{"compound": "gaseous CaH", "system": "name: calcium monohydride", "method": "PBE0-D3(BJ)//ωB97X-D3(BJ)", "remark": "not checked against measurements", "vertical ionization potential [eV]": 5.72, "AIE [eV]": 5.68, "vertical first electron affinity [eV]": 0.77, "electron affinity (adiabatic) [eV]": 0.81, "vertical photodetachment energy of the anion [eV]": 0.83}